Calculated properties

r²SCAN+U run on triclinic V2CuO6 (space group P-1) finished: strongest infrared line = 505 cm⁻¹, strength of the strongest infrared line = 3488 km/mol per formula unit, strength per volume of all the infrared lines = 93.22 km/mol per Å³, share of the strongest infrared line in the strength of all = 34 %, highest vibration at Γ, without the longitudinal shift = 972 cm⁻¹
DFT (r2SCAN) run on double perovskite TiMnLa2O6 (remark: with a line 86% as strong at 203 cm⁻¹) finished: strongest infrared line = 348 cm⁻¹
DFT (r2SCAN) run on Cr2UO6 (space group P-31m) finished: strongest infrared line = 457 cm⁻¹, strength of the strongest infrared line = 4136 km/mol per formula unit, strength per volume of all the infrared lines = 110.37 km/mol per Å³, share of the strongest infrared line in the strength of all = 38 %, highest vibration at Γ, without the longitudinal shift = 707 cm⁻¹
r²SCAN+U run on monoclinic NiLi4Si2O7 (space group Cc) finished: strongest infrared line = 819 cm⁻¹, strength of the strongest infrared line = 979 km/mol per formula unit, strength per volume of all the infrared lines = 57.65 km/mol per Å³, share of the strongest infrared line in the strength of all = 12 %, highest vibration at Γ, without the longitudinal shift = 1016 cm⁻¹
DFT (r2SCAN) run on orthorhombic Sb4S3 (space group Pnma) (remark: with a line 100% as strong at 338 cm⁻¹) finished: strongest infrared line = 288 cm⁻¹
DFT (r2SCAN) run on YCoO3 (space group Pnma) (remark: with a line 95% as strong at 422 cm⁻¹) finished: strongest infrared line = 582 cm⁻¹
r²SCAN+rVV10 run on rhombohedral ScBi3O6 (space group R-3) (remark: with a line 99% as strong at 307 cm⁻¹) finished: strongest infrared line = 140 cm⁻¹
DFT (r2SCAN) run on trigonal ThLi2Cl6 (space group P-31m) finished: strongest infrared line = 192 cm⁻¹, strength of the strongest infrared line = 1650 km/mol per formula unit, strength per volume of all the infrared lines = 12.93 km/mol per Å³, share of the strongest infrared line in the strength of all = 58 %, highest vibration at Γ, without the longitudinal shift = 297 cm⁻¹
r²SCAN+U run on tetragonal MnBa2Si2O7 (space group P-421m) (remark: with a line 94% as strong at 973 cm⁻¹) finished: strongest infrared line = 888 cm⁻¹
r²SCAN+rVV10 run on double perovskite BiLuSr2O6 (remark: with a line 87% as strong at 321 cm⁻¹) finished: strongest infrared line = 261 cm⁻¹
r²SCAN+U run on tetragonal CuCaF4 (space group I4/mcm) finished: strongest infrared line = 325 cm⁻¹, strength of the strongest infrared line = 367 km/mol per formula unit, strength per volume of all the infrared lines = 19.18 km/mol per Å³, share of the strongest infrared line in the strength of all = 26 %, highest vibration at Γ, without the longitudinal shift = 510 cm⁻¹
DFT (r2SCAN) run on monoclinic ZnCu2SiTe2Se2 (space group C2) (remark: with a line 99% as strong at 346 cm⁻¹) finished: strongest infrared line = 378 cm⁻¹
r²SCAN+rVV10 run on orthorhombic SnAu2BaS4 (space group C2221) (remark: with a line 83% as strong at 331 cm⁻¹) finished: strongest infrared line = 321 cm⁻¹
DFT (r2SCAN) run on tetragonal ZnCuAgGeTe4 (space group I-4) (remark: with a line 95% as strong at 211 cm⁻¹) finished: strongest infrared line = 175 cm⁻¹
DFT (r2SCAN) run on monoclinic ZrHfSeS5 (space group Pm) finished: strongest infrared line = 236 cm⁻¹, strength of the strongest infrared line = 684 km/mol per formula unit, strength per volume of all the infrared lines = 10.36 km/mol per Å³, share of the strongest infrared line in the strength of all = 37 %, highest vibration at Γ, without the longitudinal shift = 534 cm⁻¹
r²SCAN+U run on ordered inverse spinel TiMn2O4 finished: strongest infrared line = 281 cm⁻¹, strength of the strongest infrared line = 1550 km/mol per formula unit, strength per volume of all the infrared lines = 86.21 km/mol per Å³, share of the strongest infrared line in the strength of all = 22 %, highest vibration at Γ, without the longitudinal shift = 677 cm⁻¹
DFT (r2SCAN) run on rhombohedral PbCsF3 (space group R3c) finished: strongest infrared line = 159 cm⁻¹, strength of the strongest infrared line = 659 km/mol per formula unit, strength per volume of all the infrared lines = 14.65 km/mol per Å³, share of the strongest infrared line in the strength of all = 41 %, highest vibration at Γ, without the longitudinal shift = 410 cm⁻¹
r²SCAN+U run on BiCu3Co4O12 (space group Im-3) finished: strongest infrared line = 607 cm⁻¹, strength of the strongest infrared line = 4474 km/mol per formula unit, strength per volume of all the infrared lines = 48.31 km/mol per Å³, share of the strongest infrared line in the strength of all = 51 %, highest vibration at Γ, without the longitudinal shift = 683 cm⁻¹
DFT (r2SCAN) run on monoclinic AlCd2CuS4 (space group Cm) (remark: with a line 97% as strong at 410 cm⁻¹) finished: strongest infrared line = 344 cm⁻¹
DFT (r2SCAN) run on tetragonal GaCuGeS4 (space group I-4) finished: strongest infrared line = 314 cm⁻¹, strength of the strongest infrared line = 728 km/mol per formula unit, strength per volume of all the infrared lines = 12.78 km/mol per Å³, share of the strongest infrared line in the strength of all = 41 %, highest vibration at Γ, without the longitudinal shift = 396 cm⁻¹